Calculated properties

With PET-OMat-S (machine-learned potential), we obtain for hexagonal Mo₃GaC₂ in P6₃/mmc a cell volume per atom of 12 Å^3/atom.

With BEEF-vdW, we obtain for MnRh2Ga4 in P4/mmm an electronic density of states near the Fermi level (within about 0.4 eV) of 0.509 states/eV per atom and a highest spin moment of any atom of 2.777 μ_B.

Calculations on monoclinic V₂Sn₃S₁₀ in C2/m with rVV10 yield an electronic density of states near the Fermi level (within about 0.4 eV) of 0.473 states/eV per atom.

Calculations on cubic Cs₂LiSbCl₆ in Fm3̄m with HSE06 yield a theoretical minimum direct band gap of 4.155 eV, a Voigt–Reuss–Hill shear modulus of 9.74 GPa, a VRH-averaged elastic modulus E of 25.07 GPa, an elastic tensor component C11 of 28.79 GPa, an elastic tensor component C12 of 15.03 GPa and an elastic tensor component C44 of 12.30 GPa.

Calculations on rhombohedral Re₃MoS₄Te₄ in R3m with MACE-MPA-0 (machine-learned potential) yield a lowest Γ-point phonon frequency excluding acoustic modes (imaginary reported as negative) of 71.85 cm-1.

With GAM, we obtain for tetragonal Sr₂IrPt₃Al₄ in P4̄m2 a cell volume per atom of 20 Å^3/atom.

Calculations on orthorhombic Cd₉Li in Pmmm with r²SCAN (remark: without LO-TO splitting) yield a highest optical phonon frequency at Γ of 291 cm-1.

With PET-MAD-S 1.6+D3(BJ) (machine-learned potential), we obtain for monoclinic C₂H₉N₄O₄As in Cc (at 1.5 gigapascals) (remark: without LO-TO splitting) a highest optical phonon frequency at Γ of 3544 cm-1.

Calculations on orthorhombic AgCu₂ in Cmcm with HSE06 yield a cell volume per atom of 14 Å^3/atom.

With HSE06, we obtain for BeO in Fm-3m a theoretical band-gap energy of 10.4 eV. Experiment gives BeO (wurtzite, P63mc) a band gap of 10.63 eV (77 K, direct).

Calculations on He in Fm-3m with rVV10 (remark: doubtful: two programs disagree under rVV10) yield a cell volume per atom of 17 Å^3/atom.

With HSE06, we obtain for 1T-chromium disulfide a magnetic moment of 0.7 μB/atom.

Calculations on Al7N3P3As in Imm2 (on the lattice of Ga7N3P3As) with SOGGA yield a theoretical band-gap energy of 0.0 eV.

With BEEF-vdW, we obtain for Sc4AuAg2Al in R-3m a cell volume per atom of 20 Å^3/atom.

With PBEsol, we obtain for RuGa2 in P4/mmm (remark: without LO-TO splitting) a highest optical phonon frequency at Γ of 245 cm-1.

Calculations on Te3Se4 in C2/m (at 1.5 GPa) with r²SCAN+D3(BJ) yield a cell volume per atom of 28 Å^3/atom.

With PBEsol, we obtain for tetragonal Co₅AlSi₄ in P4/mmm a magnetic moment of 0.2 μB/atom.

With GW (G0W0@r²SCAN), we obtain for monoclinic C₁₀H₈N₂S₂ in P2₁/c a theoretical band-gap energy of 4.9 eV.

With HSE06, we obtain for CsRbAgP in P21/m a cell volume per atom of 34 Å^3/atom.

Calculations on cubic LiPd₂Zn in Fm3̄m with PBEsol yield a cell volume per atom of 13 Å^3/atom.

Calculations on cubic triiron aluminide (Fe₃Al) in Fm3̄m (biaxially strained by +2% in the (111) plane, cell otherwise fixed) with PBEsol+SOC yield an electronic density of states near the Fermi level (within about 0.2 eV) of 0.904 states/eV per atom, a highest spin moment of any atom of 2.363 μ_B and a highest atom-resolved orbital moment m_L in absolute value of 0.066 μ_B. In experiments on unstrained Fe3Al (Fm-3m), the ordered moment is 2.2 μB (for Fe, Fe site with eight Fe neighbours).

With BLYP, we obtain for orthorhombic ordered Hf₀.₅Zr₀.₅Ta₀.₅Nb₀.₅Sn in Ama2 (remark: doubtful: it includes the strain energy of another functional's geometry) an E − E(C2 ordering) of -0.190 meV per atom.

Calculations on orthorhombic La₂Pd in Pnma with r²SCAN yield an electronic density of states near the Fermi level (within about 0.4 eV) of 1.004 states/eV per atom.

Calculations on tetragonal V₂CrMo in P4/mmm (same cell size and shape as V₂CrMn) with LDA yield an electronic density of states near the Fermi level (within about 0.2 eV) of 0.610 states/eV per atom, an average electron speed at the Fermi level of 6.824 10⁵ m/s and a highest spin moment of any atom of 0.000 μ_B.

With SevenNet-l3i5 (machine-learned potential), we obtain for hexagonal BaNbO₃ in P6₃/mmc (remark: without LO-TO splitting) a highest optical phonon frequency at Γ of 608 cm-1.

With mBJ, we obtain for rhombohedral Lu₃AlO₆ in R3 (at 9 gigapascals) an effective mass of electrons of 0.55 m0.

With PBEsol, we obtain for cubic CdVF₆ in Fm3̄m (spins antiparallel between neighbouring (001) planes) a magnetic moment of 0.0 μB/atom.

With SevenNet-l3i5 (machine-learned potential), we obtain for monoclinic Mg₈TiSi₃O₁₆ in Pm a cell volume per atom of 11 Å^3/atom.

Calculations on trigonal V₂Pt₃S₆Se₄ in P3m1 (same cell size and shape as Nb₂Pt₃S₆Se₄) with r²SCAN+D3(BJ) yield an electronic density of states near the Fermi level (within about 0.4 eV) of 0.355 states/eV per atom, a spin polarization near the Fermi level of 71.83 % and a highest spin moment of any atom of 1.448 μ_B.

Calculations on trigonal W₃S₂Se₂Te₂ in P3m1 (at 1 gigapascals) with TASK yield an effective mass of electrons of 0.61 m0.

With r²SCAN, we obtain for rhombohedral Zr₄Co₂NiZn in R3̄m a calculated density of 7.609 g/cm^3, a mean distance to the closest neighbouring atom of 2.724 Å, a cell length a of 4.514 Å, a lattice constant c of 22.52 Å and a ⟨d_NN⟩ (Zr site, 14-fold coordination) of 2.968 Å.

Calculations on C14H16Cl2N2O6 in P-1 (at 8 GPa) with HSE06+D3(BJ) yield a theoretical minimum direct band gap of 2.312 eV.